Simulation summary

We ran r2SCAN meta-GGA on monoclinic Fe<sub>2</sub>Ni<sub>8</sub>Ge (space group C2/m) and found that its energy of the cheapest swap of two unlike atoms is 0.04 eV.

We ran r2SCAN meta-GGA on orthorhombic BaPdAl<sub>4</sub> (space group Pmma) (elements: metals) and found that its energy of the cheapest swap of two unlike atoms is 0.91 eV.

When tetragonal Co<sub>5</sub>Pt<sub>4</sub> (space group I4/mmm) is calculated with r2SCAN meta-GGA, the energy of the cheapest swap of two unlike atoms is 0.22 eV.

When rhombohedral Ca<sub>3</sub>Mg<sub>2</sub>Ni<sub>13</sub> (space group R-3m) is calculated with r2SCAN meta-GGA, the energy of the cheapest swap of two unlike atoms is -0.23 eV.

We ran r2SCAN+rVV10 on Si3Te4 (space group R-3m) and found that its energy of the cheapest swap of two unlike atoms is 0.82 eV.

We ran r2SCAN meta-GGA on stannite-type Cu<sub>2</sub>FeGeSe<sub>4</sub> and found that its energy of the cheapest swap of two unlike atoms is 0.25 eV.

When Fe2MnSi (space group Fm-3m) is calculated with r2SCAN meta-GGA, the energy of the cheapest swap of two unlike atoms is -0.07 eV.

We ran r2SCAN meta-GGA on NiSi3P4 (space group I-42m) and found that its energy of the cheapest swap of two unlike atoms is 2.49 eV.

We ran r2SCAN meta-GGA on cubic ScRhSb (space group F-43m) and found that its energy of the cheapest swap of two unlike atoms is 1.97 eV.

We ran r2SCAN meta-GGA on zinc-blende GaSb (space group F-43m) and found that its energy of the cheapest swap of two unlike atoms is 1.39 eV.

We ran r2SCAN meta-GGA on ScFe6Al6 (space group Immm) and found that its energy of the cheapest swap of two unlike atoms is 0.67 eV.

We ran HSE06 hybrid DFT on monoclinic Ag<sub>2</sub>CdSiS<sub>4</sub> (space group Pc) (elements: metals) and found that its energy of the cheapest swap of two unlike atoms is 0.25 eV.

When tetragonal VFe<sub>6</sub>Ge (space group P4/mmm) (elements: metals) is calculated with r2SCAN meta-GGA, the energy of the cheapest swap of two unlike atoms is 0.65 eV.

We ran r2SCAN meta-GGA on orthorhombic HfTa<sub>3</sub>Si<sub>2</sub> (space group Fmm2) and found that its energy of the cheapest swap of two unlike atoms is -0.06 eV.

When orthorhombic V<sub>5</sub>SiC<sub>2</sub> (space group Immm) is calculated with r2SCAN meta-GGA, the energy of the cheapest swap of two unlike atoms is 2.34 eV.

When defect chalcopyrite CdAl<sub>2</sub>Te<sub>4</sub> (space group I-4) (elements: metals) is calculated with r2SCAN meta-GGA, the energy of the cheapest swap of two unlike atoms is 0.48 eV.

When stannite copper zinc germanium sulfide (space group I-42m, #121) is calculated with r2SCAN meta-GGA, the energy of the cheapest swap of two unlike atoms is 0.20 eV.

When L12 ScAl3 (space group Pm-3m) is calculated with r2SCAN meta-GGA, the energy of the cheapest swap of two unlike atoms is 3.08 eV.

When orthorhombic AgCd<sub>2</sub>InS<sub>4</sub> (space group Pmn2<sub>1</sub>) (elements: metals) is calculated with r2SCAN meta-GGA, the energy of the cheapest swap of two unlike atoms is 0.27 eV.

We ran r2SCAN meta-GGA on Bi2Si2O7 (space group P21/c) (elements: metals) and found that its energy of the cheapest swap of two unlike atoms is 2.44 eV.

When orthorhombic Mn<sub>3</sub>Fe (space group Pmmm) is calculated with r2SCAN meta-GGA, the energy of the cheapest swap of two unlike atoms is 0.38 eV.

When tetragonal Ag<sub>2</sub>MgGeSe<sub>4</sub> (space group I-4) is calculated with HSE06 hybrid DFT, the energy of the cheapest swap of two unlike atoms is 0.30 eV.

We ran r2SCAN meta-GGA on tetragonal MnFeAl<sub>4</sub> (space group P4/mmm) and found that its energy of the cheapest swap of two unlike atoms is 0.31 eV.

We ran r2SCAN meta-GGA on orthorhombic Ag<sub>2</sub>ZnIn<sub>2</sub>S<sub>5</sub> (space group C222<sub>1</sub>) (elements: metals) and found that its energy of the cheapest swap of two unlike atoms is 0.16 eV.

We ran r2SCAN meta-GGA on MnCo5Al4 (space group P4/mmm) and found that its energy of the cheapest swap of two unlike atoms is 0.02 eV.

We ran r2SCAN meta-GGA on tetragonal MgTiN<sub>2</sub> (space group I-42d) (elements: metals) and found that its energy of the cheapest swap of two unlike atoms is 1.11 eV.

We ran r2SCAN+rVV10 on trigonal AlSiTe<sub>3</sub> (space group P-31m) (elements: metals) and found that its energy of the cheapest swap of two unlike atoms is 1.42 eV.

We ran r2SCAN+rVV10 on defect chalcopyrite HgIn<sub>2</sub>Te<sub>4</sub> and found that its energy of the cheapest swap of two unlike atoms is 0.19 eV.

We ran r2SCAN meta-GGA on L12 UAl<sub>3</sub> and found that its energy of the cheapest swap of two unlike atoms is 3.62 eV.

We ran r2SCAN meta-GGA on orthorhombic Nd<sub>3</sub>CuGe<sub>2</sub> (space group Pnma) and found that its energy of the cheapest swap of two unlike atoms is 1.27 eV.

When rhombohedral CuGePS (space group R3m) is calculated with r2SCAN meta-GGA, the energy of the cheapest swap of two unlike atoms is 0.97 eV.

We ran r2SCAN meta-GGA on CuMgInTe3 (space group I-42d) (elements: metals) and found that its energy of the cheapest swap of two unlike atoms is 0.22 eV.